First-principles data

compound; case; method; remark; change in adsorption energy from the clean surface (positive if weaker) [eV]
HCHO adsorbed on Ru(0001) precovered with 2.5 acac per nm²; 1.59 nm² cell, acac: acetylacetonate; rev-vdW-DF2; "this method missed its lab check on clean surfaces; the clean surface's cell may differ in width"; 0.05
MoO2(acac)2 adsorbed on Mo(110) precovered with 9.1 NH per nm²; 1.75 nm² cell, acac: acetylacetonate; rev-vdW-DF2; "this method missed its lab check on clean surfaces; the layer rearranges into a higher form than its reference, and a lower one may exist; an adsorbed state may be short-lived; the layer has a lower arrangement that the search missed"; 1.17